| crystal | symmetry | case | theory | remark | defect formation energy [eV] |
|---|---|---|---|---|---|
| CrWB | Pnma | Cr_W^0 center, 24-site supercell, all Δμ = 0 relative to the elemental phases | r²SCAN+rVV10 | - | 0.65 |
| AlZnYLa | F-43m | Va_La^0 center, 32-site supercell, all Δμ = 0 relative to the elemental phases | r2SCAN meta-GGA | - | 2.12 |
| Zr2C | P-3m1 | neutral C vacancy, 27-atom cell, C-rich | DFT (PBEsol) | - | 2.60 |
| HgCd2Se3 | R3 | Va_Cd^0 center (site 2 of 2), 24-site supercell, all Δμ = 0 relative to the elemental phases | MACE-MPA-0 (machine-learned potential) | - | 2.44 |
| AgAu6Mg | P-6m2 | H_i^0 center, 24-site supercell, all Δμ = 0 relative to the elemental phases | r2SCAN meta-GGA | - | 0.91 |
| RuLa2Si | R3m | Va_Ru^0 center, 28-site supercell, all Δμ = 0 relative to the elemental phases | r²SCAN+SOC | doubtful: it includes the strain energy of another functional's geometry | 1.76 |
| Au2CuTe4 | C2/m | Va_Cu^0 center, 28-site supercell, all Δμ = 0 relative to the elemental phases | BEEF-vdW | doubtful: it includes the strain energy of another functional's geometry | -0.69 |
| ZrHf2S2Se4 | - | Va_Hf^0 center in a sheet, 27-site supercell, all Δμ = 0 relative to the elemental phases | PET-OMat-S (machine-learned potential) | doubtful: the cell, or its vacuum, may be too small for this result | 6.96 |
| GaIn3Sb4 | C2 | Va_In^0 center (site 2 of 2), 24-site supercell, all Δμ = 0 relative to the elemental phases | r²SCAN+SOC | doubtful: it includes the strain energy of another functional's geometry | 0.70 |
| AuLaSi | P63/mmc | Va_Si^0 center, 24-site supercell, all Δμ = 0 relative to the elemental phases | vdW-DF-cx | doubtful: it includes the strain energy of another functional's geometry | 2.32 |
| InNiGe | F-43m | neutral In vacancy, 24-atom cell, from the pure elements | DFT-LDA | doubtful: it includes the strain energy of another functional's geometry | 2.21 |
| AlGaInAs3 | C2 | In_Ga^0 center (site 1 of 2), 36-site supercell, all Δμ = 0 relative to the elemental phases | r2SCAN meta-GGA | - | 0.19 |
| MoNbS2Se2 | Imm2 | Va_Se^0 center (next to 3 Mo), 24-site supercell, all Δμ = 0 relative to the elemental phases | DFT (PBEsol) | doubtful: it includes the strain energy of another functional's geometry | 3.21 |
| InScRb2Cl6 | R-3 | H_i^0 center, 30-site supercell, all Δμ = 0 relative to the elemental phases | r2SCAN meta-GGA | - | 1.49 |
| ZnAuLaAs2 | P3m1 | Va_Zn^0 center, 45-site supercell, all Δμ = 0 relative to the elemental phases | HSE06 hybrid DFT | doubtful: it includes the strain energy of another functional's geometry | 1.25 |
| Sn3GeS2Se6 | P3m1 | neutral Ge-on-S antisite (site 1 of 2), 36-atom cell, from the pure elements | PET-OMAD-S+D3(BJ) (machine-learned potential) | doubtful: it relaxed to a cell whose proportions differ from the given one's by over 8% | 1.35 |
| Al2Ga3ScN6 | P-4m2 | Va_Al^0 center, 48-site supercell, all Δμ = 0 relative to the elemental phases | PET-OMat-S (machine-learned potential) | - | 8.35 |
| CuBaAsS4 | I-4 | Va_As^0 center, 28-site supercell, all Δμ = 0 relative to the elemental phases | SCAN+rVV10 | doubtful: it includes the strain energy of another functional's geometry | 2.70 |
| In4N2PAs | P-42m | neutral As vacancy, 32-atom cell, from the pure elements | PET-OMAD-S+D3(BJ) (machine-learned potential) | - | 0.39 |
| Sc2Zn3Si | Fmmm | neutral Sc vacancy (next to 2 Sc, 4 Si and 8 Zn), 36-atom cell, from the pure elements | r2SCAN meta-GGA | - | 2.64 |
| Mo4S2Se5Te | Pm | Te_Mo^0 center (next to 2 S, 3 Se and 1 Te), 24-site supercell, all Δμ = 0 relative to the elemental phases | HSE06+D3(BJ) | doubtful: it includes the strain energy of another functional's geometry | 5.18 |
| NaCdSb | P4/nmm | neutral Cd-on-Sb antisite, 24-atom cell, from the pure elements | DFT (PBEsol) | doubtful | 1.14 |
| InFrO2 | I-42d | Va_Fr^0 center, 32-site supercell, all Δμ = 0 relative to the elemental phases | r2SCAN meta-GGA | - | 3.84 |
| Al3NiPtCoZr3 | P3 | Va_Zr^0 center, 27-site supercell, all Δμ = 0 relative to the elemental phases | r2SCAN meta-GGA | - | 3.82 |